Calculated properties

- Bi₃Sn₃Ti₁₀ (space group P6̄2m, No. 189): r²SCAN nearest neighbours (Ti–Ti) 2.63 Å, nearest neighbours (Ti–Sn) 2.73 Å, nearest neighbours (Ti–Bi) 2.83 Å
- Rb2KMgF6 (space group I4/m): r²SCAN nearest neighbours (Mg–F) 1.96 Å, nearest neighbours (K–F) 2.54 Å, nearest neighbours (Rb–F) 2.88 Å